Simulation summary

M08-HX predicts that rhombohedral CdAlSbTe in R3m (on the lattice of CdAlBiTe) has a computed smallest direct gap of 3.718 eV. GW (G0W0@r2SCAN) gives rhombohedral ZnIn4P4S in R3m a computed smallest direct gap of 1.369 eV. WC gives tetragonal MgCdSi2P4 in I-4 (+2.4% biaxial strain in the (001) plane, other dimensions held) a computed smallest direct gap of 1.341 eV. MVS predicts that CdZnTe2 in P3m1 has a computed smallest direct gap of 0.356 eV. DD-r2SCANH gives monoclinic Ag2Ga2SSe3 in C2 a computed smallest direct gap of 1.803 eV. HSEsol gives SrO2 in Cmcm (+0.75% uniaxial strain along [001]) a computed smallest direct gap of 4.738 eV. sX-LDA gives tetragonal AgIn2AsTe2 in I-4m2 a computed smallest direct gap of 0.243 eV. HSEsol gives Ba4BiTe2Br in I4/mmm a computed smallest direct gap of 0.942 eV and a hole mass (harmonic mean over directions) of 0.325 m_e.